Compound	Space group	Theory	Result
Ca4Pd5Sc	P4/mmm, no. 123	DFT-r2SCAN	imaginary dielectric function ε_2 (interband only) at 3 eV 5.3; imaginary dielectric function ε_2 (interband only) at 5 eV 5.7
FePtRhZn	F-43m, no. 216	DFT-r2SCAN	imaginary dielectric function ε_2 (interband only) at 0.5 eV 25; imaginary dielectric function ε_2 (interband only) at 0.75 eV 18; imaginary dielectric function ε_2 (interband only) at 1 eV 16; imaginary dielectric function ε_2 (interband only) at 1.25 eV 21; imaginary dielectric function ε_2 (interband only) at 1.5 eV 26; imaginary dielectric function ε_2 (interband only) at 2 eV 23
Ca5Ga4Zn	P4/mmm, no. 123	DFT-r2SCAN	imaginary dielectric function ε_2 (interband only) at 3 eV 7.6; imaginary dielectric function ε_2 (interband only) at 5 eV 4.7
Au2Rb2Sn	C2/c, no. 15	DFT-r2SCAN	imaginary dielectric function ε_2 (interband only) at 0.5 eV 27; imaginary dielectric function ε_2 (interband only) at 0.75 eV 32; imaginary dielectric function ε_2 (interband only) at 1 eV 25; imaginary dielectric function ε_2 (interband only) at 1.25 eV 21; imaginary dielectric function ε_2 (interband only) at 1.5 eV 15; imaginary dielectric function ε_2 (interband only) at 2 eV 13
Se2SnTa	C2, no. 5	DFT-r2SCAN	imaginary dielectric function ε_2 (interband only) at 0.5 eV 53; imaginary dielectric function ε_2 (interband only) at 0.75 eV 43; imaginary dielectric function ε_2 (interband only) at 1 eV 25; imaginary dielectric function ε_2 (interband only) at 1.25 eV 17; imaginary dielectric function ε_2 (interband only) at 1.5 eV 14; imaginary dielectric function ε_2 (interband only) at 2 eV 10
MgPd6Te	P4/mmm, no. 123	DFT-r2SCAN	imaginary dielectric function ε_2 (interband only) at 0.5 eV 75; imaginary dielectric function ε_2 (interband only) at 0.75 eV 55; imaginary dielectric function ε_2 (interband only) at 1 eV 36; imaginary dielectric function ε_2 (interband only) at 1.25 eV 38; imaginary dielectric function ε_2 (interband only) at 1.5 eV 34; imaginary dielectric function ε_2 (interband only) at 2 eV 27
BaZnBiAs	I4/mmm	r2SCAN+rVV10	imaginary dielectric function ε_2 (interband only) at 0.5 eV 27; imaginary dielectric function ε_2 (interband only) at 0.75 eV 12; imaginary dielectric function ε_2 (interband only) at 1 eV 5.6; imaginary dielectric function ε_2 (interband only) at 1.25 eV 3.5; imaginary dielectric function ε_2 (interband only) at 1.5 eV 4.2; imaginary dielectric function ε_2 (interband only) at 2 eV 4.7
TiIrPtGa	I-4m2	DFT-r2SCAN	imaginary dielectric function ε_2 (interband only) at 3 eV 25; imaginary dielectric function ε_2 (interband only) at 5 eV 9.9